crystal & system & theory & net Bader charge on the reacting W atom at the saddle point [e] & net Bader charge on the reacting O atom at the saddle point [e] & net Bader charge on the reacting C atom at the saddle point [e] & net Bader charge on the reacting F atom at the saddle point [e] \\
\hline
bare (001) surface of monoclinic WO3 & etch step CHF3(g) → CHF2 (on 1 O) + F (on 1 W) (CHF3 breaking its C-F bond), lateral cell area of 1.08 nm² & r2SCAN+rVV10 & 3.21 & -0.90 & 1.73 & -0.71 \\